formula	system	functional	remark	segregation energy vs. lowest-energy bulk site in Cu (E_seg < 0: bound) [eV]
S_i at the fcc Cu asymmetric Σ75 (3 -4 0)/(2 -11 10) GB (52.2° misorientation)	site no. 21 of 62 in order of increasing energy from a machine-learning potential, 1.04 solutes per nm²	RPBE	not checked against measurements; the solute changed the boundary's structure	-0.44